- PtAgCu2 (11-20) (R-3m, rhombohedral), 5.4 Å film: DFT-PBEsol work function 4.67 eV
- ZnMoO4 (zinc molybdate), nanosheet: HISS electron affinity χ 4.29 eV
- ordered MgSe0.5Te0.5 (11-20) (P3m1, trigonal), 11.0 Å film: DFT-HSE06 E_vac − E_VBM 6.36 eV
- PtAg (10-11) (R-3m, rhombohedral), 9.6 Å film: DFT-r2SCAN mean nearest-neighbor separation 2.729 Å, separation of the film's two opposite outermost atomic planes 9.088 Å, shortest interatomic distance d_min 2.670 Å
- CoNiAs (Pnma, orthorhombic): DFT-HSE06 mean density of states in a window of roughly ±0.4 eV centred on EF 0.273 states/eV per atom
- ordered ScAs0.5Sb0.5 (R-3m, rhombohedral), Te_Sb, 1 in 7: DFT-HSE06 (remark: doubtful: it includes the strain energy of another functional's geometry) substitutional energy -0.85 eV
- Sc4ZnC2Bi (P-6m2, hexagonal), Lu_Sc (site 2 of 2), 1 in 16: DFT-r2SCAN mean density of states in a window of roughly ±0.4 eV centred on EF 0.507 states/eV per atom
- B2 VRu (Pm-3m, cubic), Cu_V, 1 in 16: DFT-r2SCAN a-axis length 2.983 Å, average bond length at the dopant site (8 nearest neighbors) 2.627 Å, relative change in volume per atom -0.332 %
- HfSe3 (hafnium triselenide) (P21/m, monoclinic), B_Se (site 3 of 3), 1 in 24: r2SCAN+D3(BJ) (remark: doubtful) substitutional energy 4.33 eV
- Ba2CuAg3O4 (C2/m): DFT-r2SCAN mean atomic volume 18.0 Å^3/atom
- Y3RuO6 (R-3, rhombohedral), neutral Cu_i, 40-atom cell: r2SCAN0 (remark: doubtful) calculated largest eigenvalue gap in the neighborhood of the Fermi level 2.224 eV, calculated E_LUMO − E_HOMO 2.224 eV
- Ti5In2Sb (100) (I4/mmm, tetragonal), 8.3 Å film: HSE12s calculated VBM–CBM gap 0.00 eV
- CaLa2ThN4 (100) (I4/mmm, tetragonal), 10.2 Å film: HSEsol calculated minimum direct band gap 1.899 eV
- IrNiGe2 (010) (Pmc21, orthorhombic), 11.9 Å film: PET-OMat-S (machine-learned potential) surface formation energy 2.08 J m-2
- Ca2Zn3In (010) (Cm, monoclinic), 6.8 Å film: HSEsol (remark: doubtful: it includes the strain energy of another functional's geometry) surface formation energy 0.98 J m-2
- orthorhombic copper germanide (001), 9.0 Å film: DFT-r2SCAN mean density of states in a window of roughly ±0.2 eV centred on EF 0.308 states/eV per atom